DFT results

At the r²SCAN+rVV10 on rev-vdW-DF2 geometries level, an ordered monolayer of the amine C4H11N (R-NH2 → RNH2*, R = butyl) on pristine (100) facet of Cu (3.94 × 10¹⁴ molecules/cm², 1 per cell) (remark: this kind of calculation missed its lab check; such changes were mostly too negative) shows a change in work function on coating of -2.46 eV.
At the PW6B95-D3(BJ)//ωB97X-D3(BJ) level, the gas-phase protolysis RhCl(CO)2 + CH3OH → Rh(CH3O)(CO)2 + HCl (remark: the same calculation in ωB97M-V missed its lab check on transition metals' reaction enthalpies) shows a reaction enthalpy at 298 K of 79.1 kJ/mol.
According to r²SCAN, substitutional Cu on the Nb site in amorphous NbN (averaged over sites) (remark: not checked against measurements; a learned potential made the glass) has a substitution energy (against bulk Cu and bulk Nb) of 2.38 eV.
At the ωB97M-V//ωB97X-D3(BJ) level, the gas-phase unimolecular decomposition of the FSO3H cation to the SO2F cation and neutral OH (parent molecule: fluorosulfonic acid) (remark: not checked against measurements) shows a dissociation energy at 0 K of 2.46 eV.